Simulation summary

HSE06 gives a (110) slab of AuLa₂Rh₂ (No. 65) (11.4 Å thick film) a work function φ of 2.57 eV.

r²SCAN gives BaS₃Y₂ (No. 12) an average DOS within approximately ±0.4 eV of the Fermi level of 0.374 states/eV per atom.

HSE06 predicts that a (100) slab of N₂VZr₂ (No. 12) (9.0 Å thick film) (remark: doubtful: differences from other cells or methods may come from unequal k-meshes, smearings or other settings) has a largest single-site spin moment (m_max) of 2.403 μ_B.

optB88-vdW predicts that iridium replacing cobalt (site 3 of 3) in Co₅Mn₃Ni₂ (No. 123) (Ir doping level: 10%) (remark: not the ground state) has an average DOS within approximately ±0.4 eV of the Fermi level of 1.451 states/eV per atom, an electron spin polarization in an energy window around EF of -3.21 %, a net μ_spin per cell of 17.14 μ_B and a largest single-site spin moment (m_max) of 1.688 μ_B.

PBEsol gives AlGaHgS₃Se (No. 1) a cell volume per atom of 22.9 A^3/atom.

r²SCAN+D3(BJ) gives a freestanding sheet of Bi₄Hf₃Ti (No. 59) (layer count 2) a mean distance to the closest neighbouring atom of 2.980 Å, a z_max − z_min of the atomic positions of 12.44 Å and an average interlayer spacing of 7.727 Å.

PBEsol gives KRhSe₂ (No. 166) a calculated widest gap in the density of states around EF of 0.682 eV and a calculated electronic gap between occupied and empty levels of 0.682 eV.

LDA predicts that a neutral H interstitial in Ca6YSe8 (Fm-3m) (30-atom cell, from the pure elements) (remark: doubtful: it includes the strain energy of another functional's geometry) has a formation energy E_f of -0.56 eV.

HSEsol gives the (11-20) surface of CdHg2ZnS4 (P3m1) (6.1 Å film) a calculated bandgap energy of 2.42 eV.

HSE06 gives a (110) slab of CaMgP₂Sr (No. 36) (8.2 Å thick film) a surface energy γ of 1.09 J/m^2.

HSE06 gives La₂O₆PbSn (No. 146) a calculated bandgap energy of 3.86 eV.

HISS predicts that HfPd₉Sn₂ (No. 123) has an average DOS within approximately ±0.4 eV of the Fermi level of 0.166 states/eV per atom.